According to r2SCAN+rVV10//rev-vdW-DF2, chd adsorbed on Mo(110) precovered with 10.7 F per nm² (1.12 nm² cell, chd: 1,3-cyclohexadiene) (remark: the same calculation in rev-vdW-DF2 missed its lab check on clean surfaces; the layer rearranges into a higher form than its reference, and a lower one may exist; the layer has a lower arrangement that the search missed) has a chemisorption or physisorption energy (negative if bound) of -2.56 eV and a shift in adsorption energy vs. the clean surface (positive if weaker) of 0.48 eV.
At the optB88-vdW//rev-vdW-DF2 level, chd adsorbed on Ir(111) precovered with 1.9 hfac per nm² (1.61 nm² cell, chd: 1,3-cyclohexadiene, hfac: hexafluoroacetylacetonate) (remark: the same calculation in rev-vdW-DF2 missed its lab check on clean surfaces) shows a chemisorption or physisorption energy (negative if bound) of -2.49 eV.